At the LDA level, the (100) surface of Mg5Sb [Cmmm] (8.9 Å film) (remark: doubtful: it includes the strain energy of another functional's geometry) shows a surface energy σ of 0.80 J/m2.